Calculated properties

Task: estimate the PBE+D3(BJ) result for a neutral Te vacancy (next to 2 Ga and 1 V) in GaVTe4 (P2/m) (24-atom cell).
Answer: average outward breathing displacement of the defect's nearest neighbours 0.056 Å and maximum host-atom displacement 0.245 Å

Task: estimate the DFT (PBE) result for a neutral Te-on-Pt antisite in PtSeTe (P3m1) (27-atom cell).
Answer: average outward breathing displacement of the defect's nearest neighbours 0.238 Å and maximum host-atom displacement 0.366 Å

Task: estimate the DFT (PBE) result for a neutral vacant O site (VO) (next to 2 Ge) in Cs2TiGe3O9 (P63/m) (30 atoms/cell).
Answer: average outward breathing displacement of the defect's nearest neighbours -0.222 Å and maximum host-atom displacement 0.281 Å

Q: What does DFT (r2SCAN) give for a neutral vacant C site (VC) in Si5C (I-4m2) (54 atoms/cell)?
A: The average outward breathing displacement of the defect's nearest neighbours is 0.073 Å and the maximum host-atom displacement is 0.259 Å.

Q: What does DFT (PBEsol) give for a neutral vacant Cd site (VCd) in cadmoselite (CdSe) (36 atoms/cell)?
A: The average outward breathing displacement of the defect's nearest neighbours is -0.212 Å and the maximum host-atom displacement is 0.249 Å.

Q: What does PBE+D3(BJ) give for a neutral vacant Sn site (VSn) (next to 6 S) in ordered SnPtS3.5Se0.5 (P3m1) (36 atoms/cell)?
A: The average outward breathing displacement of the defect's nearest neighbours is -0.057 Å and the maximum host-atom displacement is 0.573 Å.

Q: What does DFT (r2SCAN) give for neutral Si on the Co site (SiCo) (6-fold site) in Zr4Co7Si6 (Im-3m) (34 atoms/cell)?
A: The average outward breathing displacement of the defect's nearest neighbours is 0.081 Å and the maximum host-atom displacement is 0.081 Å.

Q: What does DFT (PBEsol) give for a neutral vacant Co site (VCo) in NbCoSn (I-4m2) ((001)-oriented, in-plane biaxial strain of -1.5%, supercell size 24 atoms)?
A: The average outward breathing displacement of the defect's nearest neighbours is -0.049 Å and the maximum host-atom displacement is 0.071 Å.

Q: What does DFT (PBEsol) give for a neutral vacant Mo site (VMo) in A15 Mo3Pt (32 atoms/cell)?
A: The average outward breathing displacement of the defect's nearest neighbours is -0.049 Å and the maximum host-atom displacement is 0.121 Å.

Task: estimate the DFT (PBEsol) result for a neutral vacant O site (VO) (next to 2 Si) in TiSi2O6 (C222) (36 atoms/cell).
Answer: average outward breathing displacement of the defect's nearest neighbours -0.305 Å and maximum host-atom displacement 0.347 Å

Task: estimate the DFT-LDA result for a neutral vacant Mo site (VMo) in NbMoCr2Al2C2 (P3m1) (32 atoms/cell).
Answer: average outward breathing displacement of the defect's nearest neighbours -0.112 Å and maximum host-atom displacement 0.113 Å

Q: What does rev-vdW-DF2 give for a neutral vacant Pb site (VPb) (site 1 of 3) in MgPbO2 (P4mm) (24 atoms/cell)?
A: The average outward breathing displacement of the defect's nearest neighbours is 0.577 Å and the maximum host-atom displacement is 0.906 Å.

Q: What does rVV10 give for a neutral vacant Te site (VTe) (site 7 of 7) in GeBi3SbTe7 (P3m1) (36 atoms/cell)?
A: The average outward breathing displacement of the defect's nearest neighbours is -0.213 Å and the maximum host-atom displacement is 0.221 Å.

Task: estimate the DFT (PBEsol) result for a neutral Bi-on-Sb antisite in Ag2Li4BiSb (P4/nmm) (32-atom cell).
Answer: average outward breathing displacement of the defect's nearest neighbours 0.040 Å and maximum host-atom displacement 0.076 Å

Task: estimate the DFT (PBE) result for a neutral Ti-on-Mo antisite in TiMoN2 (P-3m1) (under +0.5% of biaxial strain in the (0001) plane, 36-atom cell).
Answer: average outward breathing displacement of the defect's nearest neighbours -0.028 Å and maximum host-atom displacement 0.049 Å

Task: estimate the DFT (PBEsol) result for a neutral Ge-on-W antisite in W2Ge3 (I4/mmm) (25-atom cell).
Answer: average outward breathing displacement of the defect's nearest neighbours 0.064 Å and maximum host-atom displacement 0.121 Å

Task: estimate the DFT (PBEsol) result for neutral Ga on the Zn site (GaZn) in GaZnAlO4 (R3m) (28 atoms/cell).
Answer: average outward breathing displacement of the defect's nearest neighbours -0.086 Å and maximum host-atom displacement 0.102 Å

Q: What does DFT (PBEsol) give for neutral In on the Sb site (InSb) (next to 3 Al and 1 In) in ordered In0.5Al0.5Sb (P3m1) (36 atoms/cell)?
A: The average outward breathing displacement of the defect's nearest neighbours is -0.034 Å and the maximum host-atom displacement is 0.179 Å.

Q: What does DFT-LDA give for neutral Si on the Ge site (SiGe) (site 2 of 9) in ordered Ge0.9Si0.1 (Cm) (30 atoms/cell)?
A: The average outward breathing displacement of the defect's nearest neighbours is -0.037 Å and the maximum host-atom displacement is 0.039 Å.

Task: estimate the DFT (r2SCAN) result for a neutral vacant Si site (VSi) (next to 5 Ge and 5 W) in WGeSi (Cm) (36 atoms/cell).
Answer: average outward breathing displacement of the defect's nearest neighbours -0.034 Å and maximum host-atom displacement 0.193 Å

Q: What does DFT (PBEsol) give for a neutral vacant Sr site (VSr) in Sr2ZrRuO6 (I4/m) (30 atoms/cell)?
A: The average outward breathing displacement of the defect's nearest neighbours is 0.055 Å and the maximum host-atom displacement is 0.253 Å.

Task: estimate the PBE+D3(BJ) result for neutral Bi on the Te site (BiTe) in Bi4Te2Se (R-3m) (28 atoms/cell).
Answer: average outward breathing displacement of the defect's nearest neighbours -0.063 Å and maximum host-atom displacement 0.107 Å

Q: What does DFT (r2SCAN) give for a neutral Ru vacancy in pyrite-type RuS2 (Pa-3) (24-atom cell)?
A: The average outward breathing displacement of the defect's nearest neighbours is 0.061 Å and the maximum host-atom displacement is 0.062 Å.

Q: What does DFT (PBE) give for a neutral vacant La site (VLa) in LaYAl2O6 (R32) (40 atoms/cell)?
A: The average outward breathing displacement of the defect's nearest neighbours is 0.070 Å and the maximum host-atom displacement is 0.096 Å.

Task: estimate the DFT (PBE) result for a neutral vacant S site (VS) (site 3 of 5) in Zn6S5Se (P3m1) (36 atoms/cell).
Answer: average outward breathing displacement of the defect's nearest neighbours -0.084 Å and maximum host-atom displacement 0.869 Å

Task: estimate the DFT (PBEsol) result for a neutral S-on-Sb antisite in costibite CoSbS (Pmn21) (24-atom cell).
Answer: average outward breathing displacement of the defect's nearest neighbours -0.138 Å and maximum host-atom displacement 0.215 Å

Task: estimate the DFT (PBEsol) result for a neutral vacant Si site (VSi) (site 1 of 6) in Si2CGe (Cm) (36 atoms/cell) (remark: doubtful: the result may have an error that comes from the set-up or the analysis).
Answer: average outward breathing displacement of the defect's nearest neighbours 0.158 Å

Task: estimate the DFT (PBE) result for neutral Sn on the Ge site (SnGe) (6-fold site) in SnGe2SeTe2 (P3m1) (24 atoms/cell).
Answer: average outward breathing displacement of the defect's nearest neighbours 0.076 Å and maximum host-atom displacement 0.102 Å

Q: What does DFT (PBEsol) give for neutral Ta on the Ge site (TaGe) in LiGeTaO5 (C2/c) (32 atoms/cell)?
A: The average outward breathing displacement of the defect's nearest neighbours is 0.100 Å and the maximum host-atom displacement is 0.145 Å.

Task: estimate the DFT (PBEsol) result for a neutral vacant Rb site (VRb) (site 3 of 3) in Rb2Zr3OF12 (R-3m) (36 atoms/cell).
Answer: average outward breathing displacement of the defect's nearest neighbours 0.077 Å and maximum host-atom displacement 0.517 Å

Task: estimate the DFT (PBE) result for a neutral vacant N site (VN) (next to 2 In, 1 Sc and 3 Y) in Y2Sc2InN5 (C2/m) (30 atoms/cell).
Answer: average outward breathing displacement of the defect's nearest neighbours 0.053 Å and maximum host-atom displacement 0.132 Å

Task: estimate the DFT (PBEsol) result for a neutral H vacancy (site 1 of 2) in LiAlH4 (Cmm2) (under +0.75% of biaxial strain in the (110) plane, 48-atom cell).
Answer: average outward breathing displacement of the defect's nearest neighbours 1.435 Å and maximum host-atom displacement 1.437 Å